DFT results

crystal & space group & functional & volume-specific absorption cross-section σ$_{abs}$/V of a small sphere in H₂O (400–700 nm) [μm²/μm³] & volume-specific absorption cross-section σ$_{abs}$/V of a small sphere in H₂O (700–1350 nm) [μm²/μm³] \\
\hline
La2RhSn2 & C2/m & r2SCAN meta-GGA & 16 & 6.4 \\